Calculated properties

## ferroelectric orthorhombic HfO2, Al_Hf-Si_Hf pair, charge 0, spin 1/2, about C1 symmetry, nucleus: O with 1 Al at 1.89 Å and 2 Hf at 2.07 to 2.20 Å, 2.38 Å from the atom with the most spin
HSE06 hybrid DFT results
remark: a lower, rearranged state exists; the electron may be partly the host's own
¹⁷O A-tensor eigenvalue of smallest magnitude: -5.10 MHz
intermediate-magnitude principal value of the ¹⁷O hyperfine tensor: -5.66 MHz
largest-magnitude principal value of the ¹⁷O hyperfine tensor: -87.6 MHz
core spin-polarisation contribution to A_iso(¹⁷O): 23.2 MHz